First-principles data

formula & symmetry & functional & remark & result \\
\hline
ordered ZnS₀.₅Se₀.₅ & P4̄m2 & Stillinger-Weber (force field) & - & mean atomic volume 21.5 A^3/atom \\
MnCoNi & P3m1 & r2SCAN meta-GGA & doubtful: it includes the strain energy of another functional's geometry & formation energy from the elements 0.35 eV atom⁻¹ \\